DFT results

Compound	Symmetry	Case	Functional	Mean atomic volume [Å3/atom]
MoCoGe	Pnma	-	PET-OMat-S (machine-learned potential)	13.5
La4FeAg2	C2/m	at a pressure of 6 GPa	r2SCAN	24.1
C10H6Br2AgI4N2	P-1	-	rVV10	18.0
Ba2Pb4HfO8	I4/mmm	at 6 GPa	r2SCAN	17.9
Pb3STe2	P-3m1	-	PET-OMat-S (machine-learned potential)	32.4
ZrCoZn5	P4/mmm	biaxially strained by -2.4% in the (001) plane	r2SCAN	15.4
In3As2Sb	P-3m1	-	PET-OMat-S (machine-learned potential)	25.4
HfCuSi	P6_3/mmc	-	OFR2	15.0